bare tungsten(110), reaction AlMe3 → AlMe2* + Me* (AlMe3 = trimethylaluminium) at a full inhibitor layer of bis(dimethylamino)dimethylsilane (bound by SiMe2(NMe2)2 → SiC4H12N* + C2H6N*; 1.3 per nm²), surface cell area 1.48 nm² by r2SCAN+rVV10 (remark: not checked against measurements; the top may be a constrained point on the way into the layer) -> TS energy relative to separated reactants -0.11 eV
amorphous Al2O3 with 7.2×10¹⁴ OH/cm², reaction SiMe2(nOct)(NMe2) → SiMe2(nOct)* + NMe2* (SiMe2(nOct)(NMe2) = (dimethylamino)dimethyl(octyl)silane), surface cell area 2.22 nm² by optB88-vdW//r2SCAN+rVV10 (remark: r2SCAN+rVV10 missed its lab check on barriers; a lower path may exist; one patch of a glass that a learned potential made; the slab has a lower form) -> TS energy relative to separated reactants 0.03 eV
amorphous SiO2 with 4.1×10¹⁴ OH/cm², reaction [C4H9O3P]H* + HfCl4 → [C4H9O3P]HfCl3* + HCl at a full inhibitor layer of butylphosphonic acid (bound by BuPO3H2 + OH* → PC4H10O3* + H2O; 3.4 per nm²), less one molecule per cell,, surface cell area 1.45 nm² by optB88-vdW//r2SCAN+rVV10 (remark: not checked against measurements; from a constrained structure, not a true saddle; one patch of a glass that a learned potential made; the constraint may raise the top; the products lie above the transition state; the slab has a lower form) -> TS energy relative to separated reactants -1.96 eV
TiN(100) (clean surface), reaction Mo(NMe2)4 → C8H23MoN4* + H* (by C-H scission, on the surface's metal atoms; Mo(NMe2)4 = tetrakis(dimethylamido)molybdenum) at a full inhibitor layer of bis(dimethylamino)dimethylsilane (bound by SiMe2(NMe2)2 → SiC4H12N* + C2H6N*; 1.1 per nm²), surface cell area 1.78 nm² by r2SCAN+rVV10 (remark: not checked against measurements; its electronic state is in doubt) -> TS energy relative to separated reactants 1.01 eV, activation barrier from the adsorbed state 1.78 eV, transition-state energy difference between the inhibited and uninhibited surfaces (inhibited − uninhibited, each at its best site) 3.98 eV
non-crystalline Si3N4 with 4.3 surface NH2 and 4.3 surface NH per square nanometer, reaction N-H* + MoO2Cl2 → N-MoO2Cl* + HCl at a full inhibitor layer of 2,2,6,6-tetramethyl-3,5-heptanedione (enol) (bound by Hthd + NH2* → C11H19O2* + NH3; 1.7 per nm²), less one molecule per cell,, surface cell area 1.16 nm² by HSE06-D3(BJ)//r2SCAN+rVV10 (remark: not checked against measurements; its edge-sharing tetrahedra may be unusually reactive; one patch of a glass that a learned potential made; the reference layer relaxed to a lower form; the slab has a lower form) -> TS energy relative to separated reactants -0.27 eV, activation barrier from the adsorbed state 1.06 eV, reaction energy from the separated reactants to the adsorbed products -0.60 eV, reaction energy from the separated reactants to the separated products -0.21 eV
amorphous HfO2 with 6.7×10¹⁴ OH/cm², reaction O-H* + Hf(OtBu)4 → O-Hf(OtBu)3* + tBuOH (Hf(OtBu)4 = tetrakis(tert-butoxo)hafnium) at a full inhibitor layer of trimethoxy(propyl)silane (bound by Si(nPr)(OMe)3 + H* → SiC5H13O2* + CH4O; 2.5 per nm²), less one molecule per cell,, surface cell area 1.19 nm² by ωB97M-V//r2SCAN+rVV10 (remark: not checked against measurements; from a constrained structure, not a true saddle; one patch of a glass that a learned potential made; the top may be a constrained point on the way into the layer) -> TS energy relative to separated reactants -0.31 eV, transition-state energy difference between the inhibited and uninhibited surfaces (inhibited − uninhibited, each at its best site) 1.82 eV
bare ruthenium(0001), reaction HfCp(NMe2)3 → Hf(C5H5)(NMe2)2* + NMe2* (HfCp(NMe2)3 = (cyclopentadienyl)tris(dimethylamido)hafnium) at a full inhibitor layer of acetylacetone (enol) (bound by Hacac → C5H7O2* + ½ H2; 2.5 per nm²), surface cell area 1.57 nm² by optB88-vdW//r2SCAN+rVV10 (remark: not checked against measurements; an unconfirmed saddle; the inhibitors move aside, over an unknown barrier) -> TS energy relative to separated reactants 1.62 eV, activation barrier from the adsorbed state 2.83 eV, transition-state energy difference between the inhibited and uninhibited surfaces (inhibited − uninhibited, each at its best site) 3.33 eV